First-principles data

According to r2SCAN+rVV10, SbSe (space group P-3m1, trigonal) has a ΔEf of -0.2 eV per atom.

At the r²SCAN level, Ba3O4Sn (space group Pmn2_1, orthorhombic) shows a self-trapped hole (STH) level above Ev of 1.72 eV and a self-trapping energy for holes of 0.54 eV.

At the r2SCAN+rVV10 level, CuMgNaTe2 (space group P2/m, monoclinic) shows a ΔEf of -0.7 eV per atom.

At the r2SCAN+DMFT at 600 K with U = 10.1 eV and a fixed double counting level, CoO3Sr (space group C2/m, monoclinic) (u: 10.1, double counting: fixed, kelvin: 600) shows a magnetic-ion PDOS normalized to the total DOS at the poorer DMFT gap edge (0 when the gap is absent or determined by a wide band) of 0.00 %.

At the r²SCAN level, NaZn2O(BO3) (space group P21/c) shows a mass density of 4.02 g/cm3, an energy relative to the most stable decomposition products of 48 meV per atom and a cohesive energy of 4.68 eV per atom.

At the r2SCAN+rVV10 level, NiAs-type CuSn shows a K0 of 95 GPa.

At the r²SCAN level, Pd5Se4(10-2) (space group P2_1/c, monoclinic) shows a work function Φ of 5.4 eV.

According to r²SCAN, AlIr2O6 (space group P321, trigonal) has a K0 of 262 GPa.

At the r2SCAN+rVV10 level, La3Pd2Tl3(11-20) (space group P-62m, hexagonal) shows a surface energy per unit area of 1.1 J/m².

At the r²SCAN level, Au4Ca3In7(112) (space group C2/m, monoclinic) (remark: on (112), N next to Ca and In, H to Au and In) shows a r2SCAN final-state (FS) energy of NH3 split into neighbouring adsorbates of -0.04 eV.

At the r²SCAN level, GaTaZn2(110) (space group P4/mmm, tetragonal) shows a surface energy per unit area of 1.9 J/m².

At the r2SCAN+rVV10 level, HfOZr3 (space group R3, rhombohedral) shows a shear modulus of elasticity of 68 GPa and a Young's modulus (Y) of 176 GPa.